Within ωB97M-V//r²SCAN+rVV10, bis(ethylcyclopentadienyl)ruthenium adsorbed on a full inhibitor layer of acetic acid (bound by AcOH + OH* → C2H3O2* + H2O; 6.7 per nm²), less one molecule per cell, on amorphous HfO₂ with 6.7 OH/nm² (1.19 nm² supercell) (remark: not checked against measurements; one patch of a glass that a learned potential made) is found to have an E_ads of the molecule (negative = bound) of -0.77 eV.
Within HSE06 on r²SCAN+rVV10 geometries, anatase TiO2 with 1 Mg for Ti and 1 interstitial Mg in 8 formula units (lowest arrangement found, stress-free) (remark: the same calculation in r2SCAN+rVV10 missed its lab check; these methods wrongly put other TiO2 phases below rutile) is found to have a total energy with respect to the rutile phase of -44.9 meV per formula unit.
the aqueous oxidation of the Ge-Ge bond of GeH(GeH3)(SiH3)-GeH3 (a cluster model of SiGe) by HO2⁻ (concerted oxidation with 3 additional explicit waters, etchant concentration 1 mol L⁻¹) was studied in PBE0-D3(BJ)/SMD//B3LYP-D4 (remark: this method missed its lab check), where its G(reactant complex) − G(separated reactants) at 25 °C equals 16.0 kJ/mol, its Gibbs energy of the transition state relative to the separated reactants (2 Ge-O bonds form, Ge-Ge breaks and O-O breaks, 25 °C) equals 110.0 kJ/mol and its free energy of the product complex with respect to the isolated reactants at 25 °C equals -300.0 kJ/mol.
Li_Ti in rutile TiO₂ (space group P4₂/mnm) was studied in r2SCAN (remark: this charge state isn't settled), where its shortest Li–O separation, defect charge +1 equals 1.84 Å, its distance of the Li atom from the lattice site, charge +1 equals 0.34 Å, its shortest Li–O separation, defect charge 0 equals 1.84 Å and its distance of the Li atom from the lattice site, charge 0 equals 0.32 Å.
Within r²SCAN-D4//ωB97X-D3(BJ), the gas-phase dissociative ionization e⁻ + borazine → H5B3N3 (SMILES [B]1NBNBN1) + H⁺ + 2 e⁻ (remark: not checked against measurements) is found to have a thermodynamic energy threshold E_thr at 0 K of 17.98 eV.
The reaction Mo(C6H6)2 → C12H11Mo* + H* (by C-H scission) at a full inhibitor layer of acetylacetone (enol) (bound by Hacac → C5H7O2* + ½ H2; 3.3 per nm²) on pristine Mo(110) (1.54 nm² slab cell, gas phase at 10 Pa) was studied in transition-state theory on rev-vdW-DF2//r²SCAN+rVV10 (remark: not checked against measurements; a spectator ligand has slipped on or left its metal; with estimated vibrations), where its log10(k/s⁻¹) from the adsorbed state at 250 °C equals -17.2.
SiHBr₂* → SiHBr* + Br* on the Si-terminated tetragonal MoSi₂(112) surface was studied in r²SCAN+rVV10//rev-vdW-DF2 (remark: not checked against measurements), where its reaction energy at infinite separation of the adsorbed species equals -0.51 eV.
CsCl-type RhBe (Fuchs–Sondheimer p = 0, no grain-boundary scattering, averaged over orientations) was studied in r²SCAN + SOC + a Boltzmann size-effect model (remark: not checked against measurements; its bulk resistivity comes from a calculation that missed its lab check), where its 295 K resistivity of a 5 nm-thick film equals 11.8 μΩ cm, its 295 K resistivity of a 10 nm-thick film equals 9.18 μΩ cm, its 295 K resistivity of a 20 nm-thick film equals 7.78 μΩ cm and its 295 K resistivity of a 50 nm-thick film equals 6.97 μΩ cm.